DFT results

With r²SCAN, we obtain for ZnHg2S3 [Cc] a hole mass (harmonic mean over directions) of 0.203 m_e. Calculations on GdCu2In [Fm-3m] with PBEsol (remark: without LO-TO splitting) yield a highest zone-center phonon of 159 cm⁻¹.